First-principles data

Task: estimate the PET-OMat-S (machine-learned potential) result for rhombohedral ZnGePAs (space group R3m, #160).
Answer: softest optical mode frequency at q = 0 (negative if unstable) 56.69 1/cm

Q: What does r²SCAN+rVV10 give for hexagonal molybdenum diboride (space group P6_3/mmc, #194)?
A: The softest optical mode frequency at q = 0 (negative if unstable) is 120.1 1/cm.